Computed values

crystal & symmetry & system & theory & remark & formation enthalpy [eV] \\
\hline
MgRuSn4 & I4/mcm & neutral Ru-on-Mg antisite, 24-atom cell, from the pure elements & MACE-MPA-0 (machine-learned potential) & - & 0.6 \\
Ge$_2$SiN$_4$ & #9 & neutral silicon-on-germanium antisite defect (Si$_{Ge}$) (site 2 of 2), 28 atoms per supercell, pure elements as reference & PBE & - & -2.3 \\
Na2CdCl4 & Pbam & neutral Na vacancy, 28-atom cell, from the pure elements & MACE-MPA-0+D3(BJ) (machine-learned potential) & - & 4.0 \\
Al$_2$La$_2$I & #194 & neutral lanthanum-on-aluminum antisite defect (La$_{Al}$), 30 atoms per supercell, pure elements as reference & SevenNet-l3i5 (machine-learned potential) & - & 2.1 \\
Ge$_2$Sb$_2$Te$_5$ & #8 & neutral germanium self-interstitial (Ge$_{i}$), 36 atoms per supercell, pure elements as reference & PET-OMat-S (machine-learned potential) & - & -0.1 \\
Hg$_4$Pt & #229 & neutral mercury vacancy (V$_{Hg}$), Hg-rich case, periodic cell with 25 atoms & PET-OMat-S (machine-learned potential) & - & 0.3 \\
ZnCdO$_2$ & #160 & neutral oxygen self-interstitial (O$_{i}$), 28 atoms per supercell, pure elements as reference & SevenNet-0+D3(BJ) (machine-learned potential) & - & 1.0 \\
ZnCd3O4 & P-43m & neutral Zn vacancy, 32-atom cell, from the pure elements & r2SCAN & doubtful & 6.4 \\
Ga$_4$In$_2$AsSb$_5$ & #6 & neutral antimony vacancy (V$_{Sb}$) (site 2 of 5), 24 atoms per supercell, pure elements as reference & LDA & doubtful: it includes the strain energy of another functional's geometry & 2.9 \\
SnMg$_4$SiO$_8$ & #216 & neutral magnesium vacancy (V$_{Mg}$), 28 atoms per supercell, pure elements as reference & PBE & - & 8.3 \\
Cr$_2$MnO$_4$ & #109 & neutral chromium vacancy (V$_{Cr}$), 28 atoms per supercell, pure elements as reference & LDA & doubtful: it includes the strain energy of another functional's geometry & 3.3 \\
Bi$_2$GeO$_5$ & #36 & neutral oxygen vacancy (V$_{O}$) (1-fold site), 32 atoms per supercell, pure elements as reference & PBEsol & - & 2.9 \\
Ti$_5$SiN$_8$ & #82 & neutral lithium interstitial (Li$_{i}$), 28 atoms per supercell, pure elements as reference & revTPSS & doubtful: it includes the strain energy of another functional's geometry & -0.4 \\
CoLiAs & #129 & neutral arsenic-on-cobalt antisite defect (As$_{Co}$), 24 atoms per supercell, pure elements as reference & SevenNet-l3i5 (machine-learned potential) & - & 1.4 \\
Bi$_3$Ga$_2$In & #156 & neutral bismuth vacancy (V$_{Bi}$) (next to 3 Ga and 1 In), 24 atoms per supercell, pure elements as reference & PET-MAD-S 1.6 (machine-learned potential) & - & 1.8 \\
MoNbSe$_4$ & #8 & neutral niobium-on-molybdenum antisite defect (Nb$_{Mo}$), 36 atoms per supercell, pure elements as reference & PBE & doubtful: it includes the strain energy of another functional's geometry & -0.6 \\